According to r2SCAN, HfZrCu2Ga2 [P-6m2] has a number of electrons in occupied 5d states per Hf atom of 3.0, a Hf 5d-band center vs. E_F (occupied states) of -2.34 eV, a number of electrons in occupied 4d states per Zr atom of 3.2, a Zr 4d-band center vs. E_F (occupied states) of -2.16 eV, a number of electrons in occupied 3d states per Cu atom of 9.6 and a Cu 3d-band center vs. E_F (occupied states) of -3.49 eV.
According to r2SCAN+U+rVV10, Sn2MoF8 (tin molybdenum fluoride) [P-1] has an elastic constant C44 of 22.7 GPa, an elastic constant C55 of 14.4 GPa, an elastic constant C66 of 13.2 GPa, an elastic constant C14 of -1.9 GPa, an elastic constant C15 of 6.0 GPa and an elastic constant C16 of 1.6 GPa.
At the r2SCAN+rVV10 level, ordered ZrBr0.5Cl1.5 [P-6m2] shows a dE_g/dP of -19.1 meV/GPa, a calculated V(dE_g/dV) of 0.61 eV, a calculated dE_g^dir/d ln V of -0.17 eV and a bulk modulus B of 31.8 GPa.
According to HSE06, C6H12O14P2Zn [P-1] has a calculated band gap of 4.7 eV.
According to r2SCAN, Na3Ca4P3O15Te [P63] has a mean atomic volume of 13 Å3/atom.
According to r2SCAN+rVV10 shifted to the HSE06 gap, NbSeI [R3m] has a n_o(589 nm) of 2.95 and a refractive index n_c at 589 nm of 3.05.
At the r2SCAN+rVV10 shifted to the HSE06 gap level, CaThBr6 [C2/m] shows a long-wavelength refractive index of 1.86, a clamped-ion dielectric permittivity ε(∞) of 3.46, a refractive index at 589 nm of 1.91, a birefringence Δn at long wavelengths of 0.038, a birefringence (λ = 589 nm) of 0.042 and an Abbe no. of 27.
At the r2SCAN level, BaLaSi (barium lanthanum silicide) [Pnma] shows a La quadrupolar coupling magnitude of 43.9 MHz, a highest La NQR frequency of 8.79 MHz, a Si-site V_zz of 0.61 ×10²¹ V/m² and an EFG asymmetry parameter η at the Si site of 0.04.
At the r2SCAN shifted to the HSE06 gap level, ordered RbHg0.5Cd0.5F3 [Fm-3m] shows a long-wavelength refractive index of 1.55, a clamped-ion dielectric permittivity ε(∞) of 2.40, a refractive index at 589 nm of 1.57, an Abbe no. of 48, a direct absorption onset at α = 1 μm⁻¹ of 5.63 eV and a calculated absorption edge offset above E_g of 2.03 eV.
According to r2SCAN, AcAlWO6 (actinium aluminum tungsten oxide) [P-31c] has an effective mass of electrons of 1.50 m_e.
At the r2SCAN+U level, Cu3Mn4O12 (copper manganese oxide) [Immm] shows a plasma frequency of 0.75 eV, a r.m.s. Fermi speed of 1.54 ×10⁵ m/s, an interconnect figure of merit ρλ of 148 ×10⁻¹⁶ Ω m², a lowest plasma frequency ω_p of 0.64 eV, an ω_p,max of 0.88 eV and a ρ × λ (best axis) of 128 ×10⁻¹⁶ Ω m².
According to r2SCAN+rVV10, Ag3BrCl3 [P21/m] has an unscreened Drude plasma frequency ħω_p of 2.09 eV, a minimum unscreened plasma energy over polarizations of 0.77 eV, an energy of the lowest plasmon mode of 1.93 eV, a width of the transparent region above the plasmon frequency of 2.49 eV, a solar absorptance of an opaque sample of 65 % and a luminous transmittance T_lum for a 10 nm thin film of 96 %.